Calculated properties

crystal	space group	case	functional	computed band gap [eV]	measured
Ta2MoWN2	No. 11	(2,2) superlattice	PBEsol	0.0	-
Cs2BaSrSb2	Pmma	2 + 2 superlattice	DD-r²SCANH	2.1	-
W4B3C3	No. 38	(1,1) superlattice	HSE06	0.0	-
HfTiBr3Cl3	No. 157	(1,1) superlattice	EV93	0.0	-
BaLaLuO2	No. 59	(2,2) superlattice	PBEsol	0.0	-
Si4N4SO	No. 8	-	GW (G₀W₀@HSE06)	7.0	-
delafossite CuInO2	No. 166	-	RS-DDH	2.0	-
WCo5	No. 65	-	LDA	0.0	-
ST12 Si	-	-	HSEsol	1.6	Si (cubic, Fd-3m): band gap = 1.12 eV (298 K)
SrY2H8	No. 123	-	LDA	0.0	-
NbPtSi	No. 62	-	HSE06	0.0	-
TaNbN2	No. 25	(1,1) superlattice	LDA (VWN)	0.0	-
TiNbFe3Pt3	No. 25	(1,1) superlattice	PBEsol	0.0	-
Sr2Ag2AsBi	No. 156	-	HSE06	0.0	-
L12 Pt3Sn	No. 221	-	HSE06	0.0	-
ZrTaV2GeSi	No. 6	(2,2) superlattice	r2SCAN	0.0	-
Ba4CuAuAs2	P4/mmm	1 + 1 superlattice	HSE06	0.6	-
SnGeTe2	-	2D sheet, bilayer, 180° twist, Sn on top of Ge	HSE06	0.0	-
CoNiIr4Si4	No. 164	(1,1) superlattice	HSE06	0.0	-
La2TeSO2	No. 12	(4,4) superlattice	HSE06	1.1	-
MgHfZrIn	No. 47	(2,2) superlattice	HISS	0.0	-
Mn4Fe2Pb3Ge3	Pmmm	1 + 1 superlattice	PBEsol+DMFT	0.0	-
1T-ZrTe2	No. 164	-	rev-vdW-DF2	0.0	-
NbMoB4	P6/mmm	1 + 1 superlattice	TPSS	0.0	-
SnPbTe2	No. 129	(4,4) superlattice	HSE06	0.6	-
CoIr2Si2	No. 164	-	r2SCAN	0.0	-
NbSeS	R3m	1 + 1 superlattice	LDA	0.0	-
NbS2H	-	2D sheet, bilayer, 180° twist, S on top of Nb	r²SCAN+D3(BJ)	2.1	-
ZnGa2S4	No. 111	-	HLE17	2.7	-
SnAt2	-	sheet, two layers, parallel, At over At	sX-LDA	1.9	-
CsRbKCu3AsP	No. 160	(2,2) superlattice	TPSSh	2.0	-
CaMgGeSiN4	No. 1	(2,2) superlattice	WC	3.0	-